First-principles data

pristine InP(110), surface P atom (bonded to H and 3 In; 0.3 Å below the adsorbate-free surface's top heavy atom) beside the adsorbed product of the step N2H4 → NHNH2* + H* (N2H4 dissociates at a bond to H), coverage 0.68 per nm²
functional: PBEsol ΔSCF on r²SCAN+rVV10 geometries
remark: its lab check passed, but had no case like this; the product may have lower forms
core-level P 2p3/2 binding energy (from the vacuum level of the adsorbate-free surface, calibrated to one measured line): 134.23 eV
core-level P 2p3/2 binding-energy shift (relative to the substrate's own line): 0.73 eV

pristine Cu(111), P atom (bonded to 3 F, and to Cu of the surface) of intact adsorbed PF3, coverage 1.14 per nm²
functional: PBEsol ΔSCF on r²SCAN+rVV10 geometries
remark: its lab check passed, but had no case like this
core-level P 2p3/2 binding energy (from the Fermi level, calibrated to one measured line): 133.73 eV

pristine GaAs(110), P atom (bonded to 3 H, and to Ga of the surface) of intact adsorbed PH3, coverage 0.74 per nm²
functional: r²SCAN ΔSCF on r²SCAN+rVV10 geometries
remark: its lab check passed, but had no case like this
core-level P 2p3/2 binding energy (from the vacuum level of the adsorbate-free surface, calibrated to one measured line): 136.42 eV

Al2O3/Si(001) interface, added P atom (bonded to 2 Si at 2.23 to 2.24 Å and 1 Al at 2.64 Å; 0.5 Å into the Si from the interface) at a Si dangling bond (backed by two Si and one O) with P in place of the Si (charge -2; 0.5 Å into the Si from the interface) in a stack
functional: PBEsol ΔSCF on HSE06 geometries
remark: atoms' shifts narrowly missed their lab check; one small model of the interface; includes a wider rearrangement of the stack; the defect has rebonded away from its first site
core-level P 2p3/2 binding energy (from the valence band maximum of Si, calibrated to one measured line): 127.40 eV